DFT results

SCAN gives IrRh2Al8 (P1) a density of electronic states g(E) within roughly 0.4 eV on either side of the Fermi level of 0.326 states/eV per atom.

PBEsol predicts that N substituting for C (site 6 of 8) in W3Si5C8 (Pm) (1 in 16) (remark: doubtful: the cells may differ in a second way, such as a distortion that only some of them made, so their differences needn't come from the stated change) has a density of electronic states g(E) within roughly 0.4 eV on either side of the Fermi level of 0.330 states/eV per atom.

HSE06 gives TaNb2W3C3 (P3m1) a density of electronic states g(E) within roughly 0.4 eV on either side of the Fermi level of 0.292 states/eV per atom.

r2SCAN+D3(BJ) predicts that the neutral In vacancy (site 1 of 3) in In₃NAsSb (Cm) (36-atom cell) has a density of electronic states g(E) within roughly 0.4 eV on either side of the Fermi level of 0.139 states/eV per atom.

HSE06 predicts that Pb substituting for Mg in SrMg2InGe (I4mm) (1 in 10) has a density of electronic states g(E) within roughly 0.4 eV on either side of the Fermi level of 0.299 states/eV per atom.

r2SCAN-L gives AlCuAg₂Sc₄ (R-3m) a density of electronic states g(E) within roughly 0.4 eV on either side of the Fermi level of 0.854 states/eV per atom.

PBEsol gives Ir₆TiMg₅ (Immm) a density of electronic states g(E) within roughly 0.4 eV on either side of the Fermi level of 0.552 states/eV per atom, a Hill shear modulus of 84.16 GPa, a Hill-averaged Young's modulus of 216.6 GPa, a Poisson's ratio ν_H in the Hill approximation of 0.287, a v_L (polycrystal) of 4.731 km s⁻¹ and a speed of sound (shear waves, polycrystal) of 2.588 km s⁻¹.

LDA gives a W substitutional on Ta in PdTa (P4/nmm) (1 in 16) a density of electronic states g(E) within roughly 0.4 eV on either side of the Fermi level of 0.682 states/eV per atom.

LDA predicts that a neutral C interstitial defect in GaHf₃N₂ (P6₃/mmc) (48-atom cell) has a density of electronic states g(E) within roughly 0.4 eV on either side of the Fermi level of 0.363 states/eV per atom.

HSE06 predicts that an Ag substitutional on Mo in MoW₂Ta₃ (Cmmm) (16.7% Ag) has a density of electronic states g(E) within roughly 0.4 eV on either side of the Fermi level of 0.562 states/eV per atom.

AM05 predicts that Cu substituting for Cr (12-fold site) in Cr (Pm-3n) (1 in 32) has a density of electronic states g(E) within roughly 0.4 eV on either side of the Fermi level of 0.889 states/eV per atom.

r²SCAN predicts that Ga₄Pd₃Pt (R3) has a density of electronic states g(E) within roughly 0.4 eV on either side of the Fermi level of 0.250 states/eV per atom.

r2SCAN+SOC predicts that an Al substitutional on Zn in ZnNi₃Y₂Ge₄ (P-4m2) (1 in 4) has a density of electronic states g(E) within roughly 0.4 eV on either side of the Fermi level of 0.371 states/eV per atom.

PBEsol gives a neutral Y-on-Ca antisite in CaYAgIn (F-43m) (32-atom cell) a density of electronic states g(E) within roughly 0.4 eV on either side of the Fermi level of 0.569 states/eV per atom.

BEEF-vdW predicts that P substituting for C (next to 3 Mo and 3 Ti) in Ti2MoC2Si (P-6m2) (1 in 16) has a density of electronic states g(E) within roughly 0.4 eV on either side of the Fermi level of 0.402 states/eV per atom.

r²SCAN gives a neutral Ge-on-Mn antisite (next to 3 Al, 2 Ge and 7 Mn) in Mn4AlGe (Pmc21) (24-atom cell) a density of electronic states g(E) within roughly 0.4 eV on either side of the Fermi level of 0.631 states/eV per atom, a spin polarization ratio near the Fermi energy of -27.37 %, a net μ_spin per cell of 47.25 Bohr magnetons and a highest spin moment of any atom of 3.566 Bohr magnetons.

r2SCAN+rVV10 predicts that Mn₂N (P-31m) has a density of electronic states g(E) within roughly 0.4 eV on either side of the Fermi level of 0.478 states/eV per atom, a spin polarization ratio near the Fermi energy of -1.57 % and a highest spin moment of any atom of 2.490 Bohr magnetons. As measured, Mn2N (orthorhombic, Pbcn) has an ordered moment of 1.6 μB (for Mn, 120 K).

PBEsol predicts that Nb substituting for Mo (site 4 of 4) in Mo4Ge3Si5 (P4mm) (1 in 16) has a density of electronic states g(E) within roughly 0.4 eV on either side of the Fermi level of 0.201 states/eV per atom.

PBEsol predicts that a neutral Au vacancy (next to 8 Au, 4 Hf and 2 Zr) in HfZrAu2 (P4mm) (32-atom cell) has a density of electronic states g(E) within roughly 0.4 eV on either side of the Fermi level of 0.541 states/eV per atom.

PBEsol predicts that an Al substitutional on Ga (4-fold site) in SnGa₃Ni₄Sr₂ (C222) (1 in 9) has a density of electronic states g(E) within roughly 0.4 eV on either side of the Fermi level of 0.598 states/eV per atom.

r2SCAN+D3(BJ)-ATM predicts that a neutral Zr-on-In antisite defect in GaIn₂Zr (I4/mmm) (36-atom cell) has a density of electronic states g(E) within roughly 0.4 eV on either side of the Fermi level of 0.340 states/eV per atom.

MVS gives a Pt substitutional on Ni (next to 12 Ni) in SnNi₇ (Fm-3m) (1 in 28) a density of electronic states g(E) within roughly 0.4 eV on either side of the Fermi level of 1.093 states/eV per atom, a spin polarization ratio near the Fermi energy of -68.30 % and a highest spin moment of any atom of 0.815 Bohr magnetons.

HISS gives I substituting for Se in Cu3SbSe4 (P-43m) (1 in 16) a density of electronic states g(E) within roughly 0.4 eV on either side of the Fermi level of 0.146 states/eV per atom.

LDA gives Sn₂Cr₂AgCuSe₈ (Imm2) a density of electronic states g(E) within roughly 0.4 eV on either side of the Fermi level of 0.338 states/eV per atom, a spin polarization ratio near the Fermi energy of 23.08 % and a highest spin moment of any atom of 2.871 Bohr magnetons.